Task: estimate the r2SCAN on HSE06 geometries result for a C–C defect pair (C_O–C_O) in HfZrO4 [Pc, no. 7] (polar orthorhombic phase, Hf and Zr in alternate (001) planes, charge +1, spin 1/2, on the O site with 2 Hf and 2 Zr at a mean 2.19 Å and the O site with 2 Hf and 2 Zr at a mean 2.19 Å, about C1 symmetry, nucleus: Zr with 5 O at 2.04 to 2.25 Å and 2 C at 2.24 to 2.27 Å, 2.24 Å from the atom with the most spin) (remark: hardly checked against measurements for such a metal; this charge is never the stable one; much of the isotropic part may be the PAW potential's error; the isotropic part is numerically unsure by about 3 MHz; the orbital term is left out, and may be large; the isotropic part lacks core polarization; in a test radical the isotropic part was over 25% off the all-electron value).
Answer: isotropic ⁹¹Zr HFCC 21.4 MHz